Calculated properties

| formula | symmetry | system | functional | remark | nearest-neighbour Ir–N distance, charge state 0 [Å] | Ir dopant offset from the lattice site at q = 0 [Å] |
|---|---|---|---|---|---|---|
| Al7BN8 | Cm | Ir on Al's site, an ordered alloy, on the 4b site with 4 N neighbours at a mean 1.90 Å | r2SCAN | this charge state isn't settled | 2.08 | 0.29 |